Calculated properties

We ran PBEsol+DMFT on rutile vanadium dioxide [P4_2/mnm] (P = 4.5 GPa) and found that its largest long-lived d-shell local moment in the paramagnetic state is 0.623 Bohr magnetons, its largest instantaneous d-shell moment m_inst is 1.571 Bohr magnetons and its quasi-particle mass in units of the bare band mass is 1.962.